Simulation summary

crystal, space group, theory, remark, net magnetization [μ_B/atom]
GaNi2Pt, "P4/mmm, No. 123", GGA-PBEsol, -, 0.15
ZnBe2Te3, Cc, HSE, -, 0.00
LuCuSeS, P3m1, GGA-PBEsol, -, 0.00
ordered Hg0.25Cd0.5Zn0.25O, "Pmn21, No. 31", r²SCAN, -, 0.00
AgAs3BaKMg2, "P63mc, No. 186", GGA-PBEsol, -, 0.00
ordered CuGa0.5Al0.5SeS, "C2, No. 5", r2SCAN+rVV10, -, 0.00
BiP9, "P21/m, No. 11", HSE, -, 0.00
Mo3N, "Amm2, No. 38", r²SCAN, -, 0.00
W35C36, Cm, r²SCAN, -, 0.00
Ta4Te2Tl, "I4/mmm, No. 139", r²SCAN, -, 0.00
BGe4RbSe10, "I-4, No. 82", r2SCAN+rVV10, -, 0.00
InN3Y4, "P63/mmc, No. 194", r²SCAN, -, 0.00
BiCdO2Br, P4mm, r2SCAN+rVV10, -, 0.00
Ba2In2O5, "Ima2, No. 46", r2SCANh, -, 0.00
AgPd5Se, "P4/mmm, No. 123", r²SCAN, -, 0.00
AsGaOsPdTe2, "P21/c, No. 14", rev-vdW-DF2, -, 0.00
Ce4CuO9, "Fmmm, No. 69", r²SCAN, -, 0.00
LaSn, "Cmcm, No. 63", r²SCAN, the magnetic order is undecided, 0.06
Ba2AuN, R-3m, r²SCAN, -, 0.00
Bi3LaO6, "Ia-3, No. 206", r²SCAN, -, 0.00
AlLiSb2Se2Sr3, "P21/c, No. 14", r2SCAN+rVV10, -, 0.00
InPS2Se2, "P21, No. 4", HSE06+D3, -, 0.00
TiVO4, I41md, r2SCAN+U, the magnetic order is undecided, 0.17
AuCu2Zn3, "Immm, No. 71", r²SCAN, -, 0.00